Calculated properties

With DFT (r2SCAN), we obtain for Li3Sn in Fm-3m a mean atomic volume of 17.9 Å³ per atom.
With HSE06+D3(BJ), we obtain for Hf3SSeTe4 in P3m1, no. 156 (-0.8% biaxial strain in the (0001) plane) a calculated band gap of 0.00 eV.
Calculations on Li2HgGeS2Se2 in Fmm2 (-2% biaxial strain in the (001) plane) with DFT (r2SCAN) yield a calculated smallest valence-to-conduction band gap at the same k-point of 1.670 eV.
Calculations on plutonium monosilicide in Pnma, no. 62 with PBEsol+SOC yield a DOS within ~0.2 eV of EF of 3.024 states/eV per atom, a largest on-site spin moment of 4.769 μB and a maximum absolute local orbital moment of 2.443 μB.
Calculations on sodium silver thallium fluoride (Na2AgTlF6) in R3, no. 146 with vdW-DF3-opt1 yield an average electron effective mass of 0.57 m_0.
With DFT (r2SCAN), we obtain for barium cobalt oxide (BaCo3O4) in Cmmm, no. 65 a DOS within ~0.2 eV of EF of 0.595 states/eV per atom, a spin polarisation in the vicinity of the Fermi level of -70.90 % and a largest on-site spin moment of 1.700 μB.
Calculations on Sc4SeO2 in R-3m, no. 166 with SevenNet-0 (machine-learned potential) (remark: doubtful: it relaxed to a cell whose proportions differ from the given one's by over 8%) yield a lowest q = 0 optical phonon frequency ν_opt (minus sign if imaginary) of 83.40 1/cm.
With TASK, we obtain for SrGeTe2 in P4/mmm, no. 123 (on the lattice of CaGeTe2) a calculated band gap of 0.78 eV.